First-principles data

compound  symmetry  case  functional  result
HgIn  Pm-3m  wavelength: 633, thickness: 10  PBEsol  average C_abs/V of a small sphere in water (λ = 400–700 nm) 6.7 μm² per μm³; average C_abs/V of a small sphere in water (λ = 700–1350 nm) 2.0 μm² per μm³; mean imaginary relative permittivity ε″ due to interband transitions in the 800–2500 nm range 14.2
As9 P2 Rb3  Pbcn  -  r2SCAN+rVV10  B0 14 GPa